Computed values

- Cd₂Mg₂Te₅Zn (#119): DFT (PBEsol) bulk modulus 41 GPa
- BaCoSi₂ (#59): DFT-LDA (remark: doubtful: it includes the strain energy of another functional's geometry) formation energy -0.61 eV/atom
- AlNi₃(100) slab (#59), 8.1 Å slab: HSE12s density of states within about 0.2 eV of the Fermi level 0.545 states/eV per atom
- Mo₂SSe₂Te (#8), 2D form, 2L: HSE06+D3 computed band gap 1.67 eV
- Zr2Mo3Ge4 (P21/c): DFT (PBEsol) formation energy -0.54 eV/atom
- Rh₃Zn₂Zr(101̄0) slab (#164), 7.5 Å slab: r2SCAN meta-GGA computed band gap 0.00 eV
- Cs₄O₄Rh(010) slab (#12), 13.2 Å slab: HSE06 hybrid DFT computed band gap 2.21 eV
- ordered AlAs₀.₄Sb₀.₆(112̄0) slab (#160), 4.2 Å slab: DFT (PBEsol) ionization energy 5.33 eV
- P₂Pd₅Sr₂ (#123), neutral B at an interstitial site, 36-atom supercell: HSE06 hybrid DFT density of states within about 0.4 eV of the Fermi level 0.242 states/eV per atom
- Ag₃LaNi₂ (#191), Mn-for-Ni substitution, substituted fraction x = 1/12: vdW-DF2 density of states within about 0.4 eV of the Fermi level 0.563 states/eV per atom, spin polarisation near the Fermi level -11.35 %, net spin moment of the cell 3.723 μB, largest spin moment on one atom 3.613 μB
- Ge₆Mn₆Zr(101̄1) slab (#191), 11.5 Å slab: r2SCAN meta-GGA (remark: doubtful) surface energy 1.46 J/m2
- Ag₄AlAu (#65): MACE-MPA-0 (machine-learned potential) volume 17.4 Å³/atom